Compound; Case; Method; Remark; Pt 4f7/2 BE (vs. EF, one-point calibration to experiment) [eV]; Pt 4f7/2 CLS relative to the substrate component [eV]; Initial-state term of ΔEB(Pt 4f7/2) relative to the substrate line [eV]; Pt 4f7/2 XPS shift due to final-state effects, measured from the substrate's own peak [eV]
bare Pt(111); "surface Pt atom (bonded to H and 9 Pt; 0.2 Å above the adsorbate-free surface's top heavy atom) beside reacted HBr (split into Br (on Pt) and H (on Pt)), coverage 0.94 per nm²"; r2SCAN ΔSCF on r2SCAN+rVV10 geometries; other products may be lower; 71.66; 0.60; 0.13; 0.47